formula	symmetry	system	theory	remark	result
rhombohedral CuSiAsS(112̄0) surface	R3m, #160	3.8 Å film	r2SCAN+SOC	doubtful: it includes the strain energy of another functional's geometry	surface energy 0.52 J/m2
tetragonal CaLaCo₄P₄	P4/mmm, #123	neutral antisite La on the Co sublattice (La_Co), 40-atom cell	DFT (r2SCAN)	-	density of states within about 0.4 eV of the Fermi level 0.503 states/eV per atom; spin polarisation near the Fermi level 9.09 %; net spin moment of the cell 9.69 μB; largest spin moment on one atom 1.051 μB
Sr2GdRuO6	P21/c	neutral Ru vacancy, 40-atom cell	DFT (r2SCAN)	not the ground state	net spin moment of the cell 32 μB; largest spin moment on one atom 6.711 μB
orthorhombic In₂Al₂NAs₃	Amm2, #38	Cd substitutional on In (Cd_In) (next to 2 As and 2 N), 12.5% Cd	DFT (r2SCAN)	-	density of states within about 0.4 eV of the Fermi level 0.238 states/eV per atom
cubic Zr₆AuSn	Pm3̄, #200	neutral Zr vacancy (V_Zr), 32-atom cell, from the pure elements	DFT (r2SCAN)	-	formation energy 2.49 eV
tetragonal ordered In₀.₈Al₀.₂P	I4̄m2, #119	-	DFT-PBEsol	-	transverse speed of sound in a polycrystal 2.812 km/s; elastic Debye temperature 322.4 K
orthorhombic ordered Pt₃Ge₁.₅Si₀.₅(0 1 0) surface	Amm2, #38	3.5 Å film	hybrid DFT (HSE06)	-	calculated smallest direct gap 0.439 eV
orthorhombic MgHg₂S₃	Imm2, #44	In substitutional on Hg (In_Hg), 1 in 10	LAK	doubtful: it includes the strain energy of another functional's geometry	substitution energy -1.24 eV
trigonal K₃HfTa₂O₉	P3̄m1, #164	W substitutional on Ta (W_Ta), 1 in 6	DFT (r2SCAN)	-	density of states within about 0.4 eV of the Fermi level 0.360 states/eV per atom
monoclinic Mg₂VBr₆	C2/m, #12	two-dimensional structure, 2 layers	HSE06+D3(BJ)	-	calculated band gap 4.20 eV
rhombohedral CaZn(112̄0) surface	R3̄m, #166	10.9 Å film	DFT (r2SCAN)	-	density of states within about 0.2 eV of the Fermi level 0.912 states/eV per atom
orthorhombic TaAu₅	Amm2, #38	Zr substitutional on Ta (Zr_Ta), 1 in 6	hybrid DFT (HSE06)	-	substitution energy -1.50 eV
tetragonal YScCu	P4/nmm, #129	-	PET-OMAD-S (machine-learned potential)	-	bulk modulus 65 GPa
MgZrAl	P-62m	-	PET-OMat-S (machine-learned potential)	-	bulk modulus 81 GPa
AgBi2Se3Cl	P21/m	-	r2SCAN+rVV10	-	calculated widest gap near the Fermi level 0.714 eV; calculated gap between filled and empty levels 0.714 eV
cubic LaPtCu₄	F4̄3m, #216	Ga substitutional on Pt (Ga_Pt), 1 in 4	HSEsol	-	density of states within about 0.4 eV of the Fermi level 0.340 states/eV per atom
tetragonal Ba₃Hf₂O₇	I4/mmm, #139	Lu substitutional on Hf (Lu_Hf), 1 in 4	PBEsol+U	doubtful: the moment doesn't fit the electron count, so bands are partly filled on this k-mesh	net spin moment of the cell 0.571 μB; largest spin moment on one atom 0.138 μB
Ca3Ir2Ge4	C2/m	-	vdW-DF2	-	density of states within about 0.4 eV of the Fermi level 0.434 states/eV per atom
rhombohedral Zr₂Ni₃Sn₂	R3m, #160	-	DFT (r2SCAN)	-	density of states within about 0.2 eV of the Fermi level 0.441 states/eV per atom
trigonal Ti₂Co₅Ag₃	P3m1, #156	-	MS1	doubtful: it includes the strain energy of another functional's geometry	formation energy 0.21 eV/atom
tetragonal BaAcO₂I	I4mm, #107	-	DFT (r2SCAN)	-	elastic constant C44 10.08 GPa; Poisson's ratio (Hill average) 0.275; longitudinal speed of sound in a polycrystal 3.064 km/s; transverse speed of sound in a polycrystal 1.708 km/s; elastic Debye temperature 187.8 K
SrAu2Zn2	I4/mmm	Cd substituting for Zn, 10% Cd	DFT (r2SCAN)	-	density of states within about 0.4 eV of the Fermi level 0.387 states/eV per atom
WMoSe2Te2	C2/m	-	DFT (LDA)	-	calculated band gap 0.56 eV
tetragonal MgTi₂Pd₉	P4/mmm, #123	neutral Pd vacancy (V_Pd) (site 1 of 4), 48-atom cell	DFT (r2SCAN)	-	density of states within about 0.4 eV of the Fermi level 0.536 states/eV per atom